monoclinic SnLa6Sb2Te3 in C2/m, #12 by r2SCAN+rVV10 -> computed band gap E_g 0.00 eV
monoclinic Ba2PdP2O8 in C2/m, #12 by HSE06 -> computed band gap E_g 3.60 eV